When an O atom (neighbours Ga at 1.83 Å (which has 5 O), Ga at 1.83 Å (4 O), Ga at 1.93 Å (4 O); 2.93 Å from the defect) at an O vacancy holding one H (charge 0; as H on metal; the missing O was bonded to 3 Ga; nearest metals Ga at 1.6 Å, Ga at 1.8 Å, Ga at 2.3 Å, Ga at 3.3 Å and Ga at 3.7 Å) in amorphous Ga2O3 is calculated with LAK on r²SCAN geometries (remark: a learned potential made the glass; this form is never the stable one in HSE06), the s-like net spin within the atom's PAW radius is 0.011 electrons and the atomic p spin population (PAW sphere) is 0.044 electrons.